With rev-vdW-DF2, we obtain for solid W(C12H10N3)2(NtBu)2 (C12H10N3 has SMILES c1ccc(N=N[N-]c2ccccc2)cc1) (2 formula units per primitive cell of the P-1 molecular crystal) a mean W-N bond length of 2.079 angstrom, a shortest intermolecular nitrogen–hydrogen contact distance of 2.40 angstrom, a shortest intermolecular carbon–hydrogen contact distance of 2.60 angstrom and a smallest intermolecular C–C separation of 3.20 angstrom.